DFT results

| compound | space group | case | method | remark | result | experimental value |
|---|---|---|---|---|---|---|
| LaCuOTe | P4/nmm | - | HISS | - | V/N 20.6 Å³ per atom | - |
| Pb2CuAuO4 | P4/mmm | same cell size and shape as Ba2CuAuO4 | GGA-PBEsol | without LO-TO splitting | maximum zone-center phonon frequency (no LO-TO splitting) 602 cm^-1 | - |
| LaAuMn2 | R3m | - | HSE | not the ground state | minimum optical phonon frequency ω_min at the Γ point (imaginary modes negative) 86.47 cm^-1 | - |
| MgGa2S3Te | P1 | - | PET-OMat-S (machine-learned potential) | - | enthalpy of formation -0.78 eV/atom | - |
| SrCaAuZn | Amm2 | - | HSE | - | density of electronic states g(E) within roughly 0.2 eV on either side of the Fermi level 0.555 states/eV per atom; mean carrier speed at the Fermi energy 4.939 10⁵ m/s | - |
| TiZrSnS6 | Cm | (001)-plane biaxial strain: -0.8% | DD-RSH-CAM | - | calculated direct gap E_g,dir 1.709 eV | - |
| Y3Ag2In | P4/mmm | - | PET-OMAD-S (machine-learned potential) | - | G_Hill 25.61 GPa; isotropic Young's modulus in the Voigt–Reuss–Hill (VRH) scheme 67.93 GPa; elastic stiffness c11 83.81 GPa; elastic stiffness c12 55.09 GPa; elastic stiffness c13 55.65 GPa; elastic stiffness c33 85.91 GPa | - |
| Mn6Zn2CN | Fm-3m | - | vdW-DF-C09 | - | magnetic moment per atom 1.53 μB per atom | - |
| ordered In0.5Al0.5Te | Cc | - | GGA-PBEsol | without LO-TO splitting | maximum zone-center phonon frequency (no LO-TO splitting) 321 cm^-1 | - |
| Au3Cu5 | Cmmm | (001)-plane biaxial strain: +2.4% | HISS+SOC | - | V/N 14.2 Å³ per atom | - |
| Cd2Zn4S3Se3 | P3m1 | +1% (10-10) biaxial strain, out-of-plane dimension fixed | DD-RSH-CAM | - | calculated band gap 2.13 eV | - |
| Cu2Si | Fm-3m | - | PET-OMat-S (machine-learned potential) | - | longitudinal sound velocity v_l (polycrystalline) 5.251 km s⁻¹; speed of sound (shear waves, polycrystal) 2.564 km s⁻¹; θ_D^el 355.3 K | - |
| NaCdAsO4 | I-4 | - | GGA-PBEsol | - | static k value 6.1 | - |
| Ba2OBrI | C2/m | - | r²SCAN | - | static k value 7.0 | - |
| Sr2Au2AsPO8 | Amm2 | - | r²SCAN | - | V/N 14.8 Å³ per atom | - |
| Nb3In | Pm-3n | (110)-plane biaxial strain: +1% | r²SCAN+SOC | - | density of electronic states g(E) within roughly 0.2 eV on either side of the Fermi level 1.380 states/eV per atom; strain energy per atom -0.289 meV atom⁻¹; half-trace of the in-plane stress tensor (compression negative) 0.142 GPa | - |
| MnPd2PtO6 | Cmmm | (001)-plane biaxial strain: -0.75% | GGA-PBEsol | without LO-TO splitting | maximum zone-center phonon frequency (no LO-TO splitting) 728 cm^-1 | - |
| ordered CoSn0.25Si1.75 | P-43m | - | PET-OMAD-S (machine-learned potential) | - | incompressibility 160 GPa | - |
| Sn2PtS6 | C2/m | - | r²SCAN+rVV10 | - | minimum optical phonon frequency ω_min at the Γ point (imaginary modes negative) 66.80 cm^-1 | - |
| Sc2CuIn | P4/mmm | - | PET-MAD-S 1.6 (machine-learned potential) | - | enthalpy of formation -0.42 eV/atom | - |
| CdSiF6 | R-3 | - | r²SCAN | without LO-TO splitting | maximum zone-center phonon frequency (no LO-TO splitting) 710 cm^-1 | - |
| NaInO2 (sodium indate) | P6_3/mmc | - | GGA-PBEsol | - | V/N 12.6 Å³ per atom | - |
| LiScNiSi | F-43m | (001)-plane biaxial strain: -1.2% | r²SCAN | without LO-TO splitting | maximum zone-center phonon frequency (no LO-TO splitting) 464 cm^-1 | - |
| Ca3Mg | Pm-3m | - | r²SCAN | - | density of electronic states g(E) within roughly 0.2 eV on either side of the Fermi level 1.056 states/eV per atom; mean carrier speed at the Fermi energy 3.720 10⁵ m/s | - |
| LaZnGa | Ima2 | same cell size and shape as LaZnAl | r²SCAN+rVV10 | - | density of electronic states g(E) within roughly 0.2 eV on either side of the Fermi level 0.364 states/eV per atom | - |
| Ca2Au2Ga | C2/m | - | r²SCAN | - | V/N 23.0 Å³ per atom | - |
| CaS2 (calcium disulphide) | Immm | - | PBE0-1/3 | - | calculated direct gap E_g,dir 4.270 eV | - |
| CaLa2SnO6 | R3 | - | GGA-PBEsol | without LO-TO splitting | maximum zone-center phonon frequency (no LO-TO splitting) 611 cm^-1 | - |
| Mn3AgAs | P-4m2 | - | DFT-LDA | - | magnetic moment per atom 0.00 μB per atom | - |
| AlGa2As2Sb | P3m1 | - | PBEsol0 | - | calculated band gap 0.98 eV | - |
| In2AlGaSe4 | P1 | +1.6% biaxial strain in the (001) plane, other dimensions held | GGA-PBEsol | - | strain energy per atom 2.975 meV atom⁻¹; half-trace of the in-plane stress tensor (compression negative) 1.093 GPa | - |
| geikielite (magnesium titanium trioxide) | - | - | HSE | - | calculated band gap 5.34 eV | band gap = 3.7 eV (geikielite) |